Simulation summary

Compound & Symmetry & Theory & Result \\
\hline
hexagonal antiperovskite Ba3NSb & P63/mmc & optPBE-vdW & volume 33.5 Å3/atom \\
tetragonal PtNiCuAl3 & P4mm & PBEsol & volume 13.0 Å3/atom \\
tetragonal NaLaHfO4 & P4/nmm & r2SCAN & minimum optical phonon frequency ω_min at the Γ point (imaginary modes negative) -69.55 cm-1 \\
orthorhombic Mn2Fe2HfZrSi4 & C222 & PBEsol+DMFT & maximum PM-phase persistent d-shell moment 2.527 Bohr magnetons; largest instantaneous d-shell magnetic moment 2.918 Bohr magnetons \\